First-principles data

When a neutral B interstitial in Ru3IrO8 (space group C2/m) (24-atom cell, from the pure elements) is calculated with SevenNet-0 (machine-learned potential), the formation energy is -1.95 eV.
We ran SevenNet-l3i5 (machine-learned potential) on the v_Se⁰ defect (3-fold site) in a sheet of Sb₂Se₃ (35-atom simulation cell, Se-rich chemical potentials) and found that its formation energy is 0.78 eV.